Calculated properties

Task: estimate the DFT (r2SCAN) result for a Ga atom (bonded to 6 O; 3.78 Å from the defect) at interstitial H (charge -1; as a hydroxyl; nearest metals Ga at 2.3 Å, Ga at 2.4 Å, Ga at 2.6 Å, Zn at 2.7 Å and Ga at 3.1 Å) in Ga-Zn-O in the amorphous phase (Ga:Zn at. ratio 5:1) (remark: such values missed their lab check; a learned potential made the glass; metals trap two of the electrons).
Answer: quadrupole coupling C_Q of ⁷¹Ga -16.6 MHz and field-gradient asymmetry η 0.77

Q: What does DD-PBE0 on HSE06 geometries give for the Cr_{Si} defect in zinc-blende Si0.5Ge0.5 (an ordered alloy, charge 0, spin 1, about Td symmetry, nucleus: Si with 4 Ge at 2.40 Å, 7.86 Å from the atom with the most spin, mean of 12 alike) (remark: may be spin-contaminated; the isotropic part lacks core polarization)?
A: The isotropic ²⁹Si hyperfine coupling a is 1.50 MHz and the axial ²⁹Si hyperfine coupling b (A∥ = a + 2b) is 0.56 MHz.

Task: estimate the DFT (r2SCAN) result for a Zn atom (bonded to 5 O and 1 H; to 5 O without the defect; 2.12 Å from the defect) at an O vacancy with one H 2.1 Å away (charge -1; as H on metal; the missing O was bonded to 2 Ga and 1 Zn; the metals nearest to the vacant site are Ga at 1.6 Å, Zn at 1.9 Å, Ga at 1.9 Å, Ga at 2.7 Å and Zn at 3.4 Å) in non-crystalline In–Ga–Zn oxide with [In]:[Ga]:[Zn] = 2:1:1 (remark: not checked against measurements; a learned potential made the glass; it may ionize in a larger cell; metals trap two of the electrons, and in HSE06 such forms are almost never as stable as charge +1; without the cell's charged background, about 0.2 eV higher per unit of positive charge; with the core hole its sign may differ).
Answer: initial-state Zn 1s binding-energy shift (relative to its element's mean in the defect-free film) -0.01 eV and initial-state Zn 1s binding-energy shift (relative to the same atom without the defect) -0.16 eV

Q: What does DFT (r2SCAN) give for a Zn atom (bonded to 4 O; 2.25 Å from the defect) at an O vacancy with one H 3.9 Å away (charge -1; as H on metal; the missing O was bonded to 1 In and 2 Ga; the metals nearest to the vacant site are In at 1.4 Å, Ga at 1.7 Å, Zn at 2.2 Å, Ga at 2.8 Å and Zn at 3.6 Å) in non-crystalline In–Ga–Zn oxide with [In]:[Ga]:[Zn] = 1:2:1 (remark: such values missed their lab check; a learned potential made the glass; metals trap two of the electrons, and in HSE06 such forms are almost never as stable as charge +1)?
A: The quadrupole coupling C_Q of ⁶⁷Zn is -22.5 MHz and the field-gradient asymmetry η is 0.76.

Task: estimate the PBEsol ΔSCF on HSE06 geometries result for an O atom (bonded to 1 H at 0.96 Å, 1 Zn at 2.15 Å and 2 In at 2.24 to 2.35 Å; bonded to the added H; 4.9 Å into the amorphous InGaZnO4 from the interface) at a Ga vacancy with added 2 H (charge -1; 4.0 Å into the amorphous InGaZnO4 from the interface) in a stack of amorphous HfO2 on amorphous InGaZnO4 (remark: atoms' shifts narrowly missed their lab check; one small model of the interface; includes a wider rearrangement of the stack; the passivant doesn't stay bonded at the defect).
Answer: core-level O 1s binding-energy shift (relative to the mean line inside the amorphous InGaZnO4 without the defect) 1.54 eV, initial-state part of the O 1s shift (relative to the mean line inside the amorphous InGaZnO4 without the defect) 0.84 eV and final-state (screening) part of the O 1s shift (relative to the mean line inside the amorphous InGaZnO4 without the defect) 0.70 eV

Q: What does DFT (r2SCAN) give for the O_{C}–Ge_{C} pair in carbon (C) (Fd-3m, cubic) (charge -1, C1 symmetry, local vibrational mode: the only one, mainly a stretch of C-O)?
A: The isotope shift of the harmonic wavenumber (¹⁸O in place of ¹⁶O at the defect's O) is -30.0 cm-1 and the isotope shift of the harmonic wavenumber (¹³C in place of ¹²C at a C 1.30 Å from the defect's O) is -27.8 cm-1.

Q: What does rev-vdW-DF2 give for the band of the rock of CH3 bonded to N (the highest in wavenumber of 3 such; one mode per cell) at the reacting site before the step SiMe3* → SiMe2* + Me* (earlier: SiMe3(NMe2) dissociates at its bond to NMe2) on bare iridium (111) substrate (lateral cell size 1.0 nm²) (remark: such values missed their lab check in r2SCAN+rVV10)?
A: The harmonic wavenumber is 1153 cm-1.

Task: estimate the DD-PBE0 on HSE06 geometries result for Cr on Al's site in wurtzite AlN (P63mc) (charge +2, spin 1/2, about Cs symmetry, nucleus: Al with 4 N at 1.86 to 1.99 Å, 3.11 Å from the atom with the most spin, mean of 4 alike).
Answer: quadrupole coupling eQVzz/h of ²⁷Al 9.67 MHz and net spin on the atom (in its Voronoi cell) 0.005 electrons

Task: estimate the r2SCAN+rVV10 result for the reaction B(C2H5)3(g) → B(C2H5)2* + C2H5* (dissociative adsorption; B(C2H5)2 goes to the Ga adatom and C2H5 to the Ga rest atom) at an adatom and the nearest rest atom (bare Ga and bare Ga) on Ga-adatom-stabilized clean GaN(0001)-(2×2) surface (1.05 nm² slab cell).
Answer: zero-point correction to the activation barrier (from the adsorbed state) -0.06 eV, zero-point correction to the transition-state energy (relative to the separated reactants) -0.11 eV, zero-point correction to the adsorption energy before reaction -0.04 eV and zero-point correction to the reaction energy (from the separated reactants to the product) -0.06 eV

Task: estimate the hybrid DFT (HSE06) result for an In atom (bonded to 3 O at 2.08 to 2.16 Å and 1 N at 2.16 Å; bonded to the added N; 6.0 Å into the amorphous InGa3Zn2O8 from the other interface) at an O vacancy with added N (charge -1; 6.2 Å into the amorphous InGa3Zn2O8 from the interface) in a stack of amorphous HfO2 on amorphous InGa3Zn2O8 (remark: one small model of the interface; includes a wider rearrangement of the stack).
Answer: intrinsic-atomic-orbital (IAO) charge of In (ground state) 1.16 e

Q: What does LAK on r2SCAN geometries give for an O atom (bonded to 1 In and 3 Zn; 3.79 Å from the defect) at interstitial H (charge -1; as a hydroxyl; nearest metals Ga at 2.3 Å, Zn at 2.4 Å, In at 3.0 Å, Ga at 3.1 Å and In at 3.1 Å) in non-crystalline In–Ga–Zn oxide with [In]:[Ga]:[Zn] = 1:1:2 (remark: such values missed their lab check; a learned potential made the glass; it may ionize in a larger cell; metals trap two of the electrons, and in HSE06 such forms are almost never as stable as charge +1)?
A: The quadrupole coupling C_Q of ¹⁷O is 2.30 MHz.

Task: estimate the HSE06 on r2SCAN geometries result for an O atom (bonded to 2 In and 1 Ga; 3.16 Å from the defect) at an O vacancy holding two H (charge +2; as one H on metal and a hydroxyl; the missing O was bonded to 1 In and 2 Ga; nearest metals Ga at 1.9 Å, In at 2.2 Å, Ga at 2.5 Å, Ga at 2.8 Å and Ga at 3.6 Å) in amorphous In-Ga oxide (In:Ga = 1:2) (remark: such values missed their lab check; a learned potential made the glass).
Answer: quadrupole coupling C_Q of ¹⁷O 4.70 MHz